formula	system	method	remark	initial-state In 1s core-level shift (CLS) from the mean In binding energy in the defect-free film [eV]	initial-state chemical shift of the In 1s XPS binding energy from the same atom's defect-free value [eV]
low-density non-crystalline InGaZnO4 (mass density 5.53 g/cm³)	In atom (bonded to 6 O; to 5 O without the defect; 2.68 Å from the defect) at interstitial H (charge +1; as a hydroxyl; nearest metals In at 2.6 Å, In at 2.6 Å, In at 2.7 Å, Ga at 2.8 Å and Ga at 2.8 Å)	r²SCAN	not checked against measurements; a learned potential made the glass; includes a lasting rearrangement of the glass; without the cell's charged background, about 0.2 eV higher per unit of positive charge; with the core hole its sign may differ	0.05	0.02